crystal	space group	theory	magnetization M [μ_B/atom]
tetragonal Pd9VSc2	P4/mmm, no. 123	r2SCAN meta-GGA	0.0
hexagonal GaZnCr4C2	P-6m2, no. 187	r2SCAN meta-GGA	0.1
Zr4PdCu3	Pmm2	r2SCAN meta-GGA	0.0
rhombohedral Zn6Mn	R-3m, no. 166	r2SCAN meta-GGA	0.0
Al2Cr4Se9	P-3c1	r2SCAN meta-GGA	0.8
RuOF2	Pca21	r²SCAN+rVV10	0.0
hexagonal Mn6YAs4	P-6m2, no. 187	r2SCAN meta-GGA	0.1
TlCr(SO4)2	P-3	r²SCAN+U	0.2
monoclinic Ti5LaSr4O15	C2/m, no. 12	r²SCAN+U	0.0
orthorhombic Ni2CoNb	Amm2, no. 38	r2SCAN meta-GGA	0.0
tetragonal GaIr5Mn2B2	P4/mbm, no. 127	r2SCAN meta-GGA	0.0
tetragonal AlCo5Ti2B2	P4/mbm, no. 127	r2SCAN meta-GGA	0.1